First-principles data

formula & system & method & Mo···Br separation in the bond undergoing cleavage [Å] & Mayer bond order of the breaking Mo–Br bond & H···N separation in the bond undergoing cleavage [Å] & Mayer bond order of the breaking H–N bond & forming Mo–N bond length [Å] & Mo–N Mayer bond order (forming bond) \\
\hline
transition state for the protolysis reaction MoBr4 + (CH3)2NNH2 → Mo(CH3N(CH3)NH)Br3 + HBr in the gas phase & along the triplet reaction coordinate & ωB97X-D3(BJ) & 2.84 & 0.44 & 1.72 & 0.07 & 2.03 & 1.30 \\